At the HSE06 hybrid DFT level, monoclinic PtPd₂Au(112̄0) surface (C2/m) (6.9 Å film) shows an E_vac − E_F of 4.93 eV.
According to HSE12+SOC, tetragonal ScTiO (P4/nmm) has an electronic density of states near the Fermi level (within about 0.4 eV) of 0.484 states/eV per atom.